Simulation summary

Q: What does r2SCAN give for TaNb2N3 (space group P21/m) (-2% uniaxial strain along [001])?
A: The lattice constant a is 5.588 Å, the length of lattice vector b is 3.073 Å, the c is 7.504 Å, the density ρ is 10.54 g cm⁻³, the mean NN distance is 2.190 Å and the shortest N–X distance (X in the first shell) is 2.160 Å.

Q: What does HSE06 give for Ge5Si3 (space group P3m1, no. 156) (uniaxial [11-20] strain of +1%)?
A: The calculated minimum direct band gap is 0.769 eV.

Task: estimate the PBEsol result for BaCaTi2O6 (space group P4/mmm, no. 123) (uniaxial [110] strain of -1%).
Answer: calculated band gap 1.79 eV

Q: What does PBE give for InGa2Al2P5 (space group R3m, no. 160) ((11-20) biaxial strain, ε = -3%)?
A: The calculated band gap is 0.88 eV.

Q: What does PBE give for AuNaTe4 (space group P2/c) (at 8 GPa) (remark: doubtful: the gap is so narrow that the bands may be crossed or inverted)?
A: The calculated minimum direct band gap is 0.446 eV.

Q: What does LDA give for Ge4S5Te3 (space group Pm)?
A: The near-Fermi-level density of states (DOS, window half-width ≈ 0.4 eV) is 0.347 states/eV per atom.

Task: estimate the SevenNet-l3i5 (machine-learned potential) result for Ag2PbGeO4 (space group P-3m1).
Answer: softest optical mode frequency at q = 0 (negative if unstable) 21.62 cm⁻¹

Q: What does PET-OMAD-S (machine-learned potential) give for InGaBi2 (space group P3m1, no. 156)?
A: The softest optical mode frequency at q = 0 (negative if unstable) is 21.86 cm⁻¹.

Q: What does LDA give for a sheet of BiSbSTe2 (remark: doubtful)?
A: The electron affinity (EA) is 5.04 eV.

Task: estimate the LDA result for W2Mo (space group Cmme, no. 67) ((001) biaxial strain, ε = +3.6%).
Answer: calculated band gap 0.00 eV

Task: estimate the SevenNet-l3i5+D3(BJ) (machine-learned potential) result for WSSe (space group R3m, no. 160) ((0001) biaxial strain, ε = +1.5%).
Answer: softest optical mode frequency at q = 0 (negative if unstable) 161.4 cm⁻¹

Task: estimate the PBE result for Ni5Cd4Ga (space group P4/m, no. 83).
Answer: mean atomic volume 14.8 A^3/atom

Task: estimate the PBE result for AlAsS4 (space group Cmmm).
Answer: mean atomic volume 19.9 A^3/atom

Q: What does HSE06@PBE give for PbHfO2S (space group Pmm2, no. 25) (P = 12 GPa)?
A: The calculated band gap is 1.75 eV.

Task: estimate the r²SCAN0 result for B2NP (space group R3m, no. 160).
Answer: calculated band gap 1.99 eV

Task: estimate the PBE result for ZrNb2IrSi4 (space group Pm, no. 6) (remark: doubtful: it includes the strain energy of another functional's geometry).
Answer: E_f -0.53 eV per atom